According to PET-OMat-S (machine-learned potential), the neutral Sb self-interstitial (Sb(i)) in gallium antimonide GaSb (space group #156) (36-atom simulation cell, Ga-rich chemical potentials) has a formation energy of 2.55 eV.

According to MACE-MPA-0 (machine-learned potential), a neutral vacancy on the Si sublattice (VSi) in molybdenum nickel silicide MoNiSi (space group #216) (24-atom supercell, referenced to the pure elements) has a formation energy of 2.68 eV.

At the SevenNet-l3i5+D3(BJ) (machine-learned potential) level, a neutral Hf-on-Zr antisite defect (HfZr) (8-fold site) in hafnium zirconium titanium oxide HfZr2TiO8 (space group #82) (24-atom supercell, referenced to the pure elements) shows a formation energy of -0.57 eV.

At the PBE level, a neutral Ge-on-Mo antisite defect (GeMo) in WMoGeSi3 (space group #99) (24-atom supercell, referenced to the pure elements) (remark: doubtful: it includes the strain energy of another functional's geometry) shows a formation energy of 5.74 eV.

At the PBE+D4 level, a neutral vacancy on the Si sublattice (VSi) in alpha-cristobalite SiO2 (24-atom simulation cell, Si-rich chemical potentials) (remark: doubtful: it includes the strain energy of another functional's geometry) shows a formation energy of 15.68 eV.

According to r2SCAN, a neutral C vacancy in Ge5C (space group P3m1) (24-atom cell, C-rich) has a formation energy of -1.54 eV.

At the PBE level, a neutral vacancy on the O sublattice (VO) (next to 1 Sb and 1 Ta) in K3TaSb2O9 (space group #164) (30-atom supercell, referenced to the pure elements) (remark: doubtful: it includes the strain energy of another functional's geometry) shows a formation energy of 2.63 eV.

According to PBEsol, a neutral vacancy on the P sublattice (VP) (site 2 of 2) in ordered AlP0.75As0.25 (space group #38) (32-atom supercell, referenced to the pure elements) has a formation energy of 4.07 eV.

At the PBEsol level, a neutral Ir-on-La antisite (16-fold site) in LaIr3 (space group C2/m) (36-atom cell, Ir-rich) shows a formation energy of 2.18 eV.

According to PBEsol, a neutral In-on-Cu antisite defect (InCu) (site 2 of 2) in copper indium gallium selenide Cu3In2GaSe6 (space group #115) (24-atom supercell, referenced to the pure elements) has a formation energy of 1.50 eV.

At the r2SCAN level, a neutral Cu-on-Sb antisite defect (CuSb) (4-fold site) in lanthanum copper antimonide LaCuSb2 (space group #129) (32-atom supercell, referenced to the pure elements) (remark: doubtful: it includes the strain energy of another functional's geometry) shows a formation energy of 1.94 eV.

At the r2SCAN level, a neutral Al-on-Mo antisite defect (AlMo) in intermetallic MoFe2Al (space group #139) (32-atom supercell, referenced to the pure elements) shows a formation energy of -0.26 eV.

At the PBEsol level, a neutral Ge-on-Mo antisite defect (GeMo) in MoGeSi (space group #107) (27-atom supercell, referenced to the pure elements) (remark: doubtful: it includes the strain energy of another functional's geometry) shows a formation energy of 4.31 eV.

At the r2SCAN level, the neutral H interstitial (H(i)) in GeSi2 (space group #44) (30-atom simulation cell, Si-rich chemical potentials) shows a formation energy of 1.70 eV.

According to r2SCAN, the neutral O interstitial (O(i)) in intermetallic CaAu5 (space group #216) (24-atom simulation cell, Ca-rich chemical potentials) has a formation energy of -0.49 eV.

According to SevenNet-l3i5 (machine-learned potential), a neutral vacancy on the O sublattice (VO) (site 1 of 4) in ordered Hf0.5Zr0.5O2 (space group #11) (24-atom supercell, referenced to the pure elements) has a formation energy of 5.74 eV.

According to AM05, the neutral Au self-interstitial (Au(i)) in gold indium oxide AuInO2 (space group #166) (28-atom supercell, referenced to the pure elements) (remark: doubtful: it includes the strain energy of another functional's geometry) has a formation energy of 2.48 eV.

According to PET-OMat-S (machine-learned potential), a neutral vacancy on the Hg sublattice (VHg) in HgZnSSe (space group #160) (28-atom supercell, referenced to the pure elements) has a formation energy of 2.32 eV.

At the LDA level, a neutral Mg-on-Cl antisite (site 1 of 2) in Mg3ICl5 (space group P31m) (27-atom cell, from the pure elements) (remark: doubtful: it includes the strain energy of another functional's geometry) shows a formation energy of 5.37 eV.

According to PBEsol, a neutral N interstitial in HfTiN (space group Cmmm) (24-atom cell, from the pure elements) (remark: doubtful: it includes the strain energy of another functional's geometry) has a formation energy of -3.33 eV.

According to MACE-MPA-0 (machine-learned potential), a neutral Bi-on-Sb antisite defect (BiSb) in a sheet of SnBiSbS4 (28-atom supercell, referenced to the pure elements) has a formation energy of -0.45 eV.

According to PBE, a neutral O vacancy (site 2 of 2) in YLuO3 (space group R32) (30-atom cell, from the pure elements) has a formation energy of 6.57 eV.

According to PBE, the neutral Ga self-interstitial (Ga(i)) in indium gallium aluminum oxide InGaAl2O6 (space group #146) (40-atom supercell, referenced to the pure elements) has a formation energy of 6.85 eV.

At the PET-OMat-S (machine-learned potential) level, the neutral Sn self-interstitial (Sn(i)) in intermetallic CoSn2 (space group #140) (24-atom simulation cell, Sn-rich chemical potentials) shows a formation energy of 4.72 eV.